Formula, Space group, System, Method, Remark, "Relative formation energy of B (most stable site = 0) under extreme Ta-rich conditions, at which a native defect forms at no energy cost [eV]", "Relative formation energy of B (most stable site = 0) under extreme Si-rich conditions, at which a native defect forms at no energy cost [eV]", "Formation energy relative to the most stable B site, at the midpoint of the chemical potential range [eV]"
TaSi2, #180, B(Si), PBEsol, not checked against measurements, 0.00, 0.74, 0.00